First-principles data

According to LAK on r²SCAN geometries, an O atom (bonded to 1 In, 1 Ga and 2 Zn at 1.88 to 2.18 Å) in amorphous-phase InGaZnO4 (quenched structure 3, no defects) (remark: such values missed their lab check; a learned potential made the glass) has a quadrupole coupling C_Q of ¹⁷O of -3.16 MHz.